Calculated properties

[LAK] lutetium monoxide (P63/mmc), using the ScO cell parameters: mean density of states in a window of roughly ±0.2 eV centred on EF = 0.273 states/eV per atom
[HSE06] ScAgGa (P-6m2): volume = 19 Å³/atom
[HSE06] MgLaLuSiO6 (R3): computed band gap Eg = 6.8 eV
[LDA] Ti2ZrS4Se2 (P3m1): mean density of states in a window of roughly ±0.2 eV centred on EF = 0.258 states/eV per atom
[r²SCAN] SnZn3Se2Te2 (Amm2): hole eff. mass (directional harmonic avg.) = 0.472 m_0
[HSEsol] L12 FePd3 (Pm-3m): volume = 14 Å³/atom
[MACE-MPA-0 (machine-learned potential)] Al2NP (Pmm2): E_form = -0.8 eV atom⁻¹
[r²SCAN] Hf2Zr3NbN6 (P-62m): mean density of states in a window of roughly ±0.4 eV centred on EF = 0.315 states/eV per atom
[PBEsol] LaPtGe2Si (I4mm), using the LaNiGe2Si cell parameters: e-ph resistivity at 300 K (I ∥ ab) = 14.62 uOhm cm, phonon-induced electrical resistivity in the c direction at 300 K = 44.45 uOhm cm, λ = 0.347, electron mean free path λ (300 K) = 10.05 nm
[r²SCAN] MgPt2In (I4/mmm): computed band gap Eg = 0.0 eV
[r²SCAN] PdNi2Ge4 (R-3m), +1.5% biaxial strain parallel to (0001): volume = 16 Å³/atom
[r²SCAN] Pt4Sn (I4/m): mean density of states in a window of roughly ±0.2 eV centred on EF = 0.683 states/eV per atom
[HISS] SrCaSb4 (P-1), -1% biaxial strain parallel to (001): strain energy = 1.741 meV per atom, direction-averaged in-plane stress σip (positive for tension) = -0.891 GPa
[OFR2] beta1-Cu3Al (Fm-3m): volume = 12 Å³/atom
[HSE06+D3(BJ)] SiSSe (Cmmm), P = 4 GPa: computed direct band gap = 2.626 eV
[MACE-MPA-0 (machine-learned potential)] Ca3Ga3Ge2SbO14 (P321): volume = 13 Å³/atom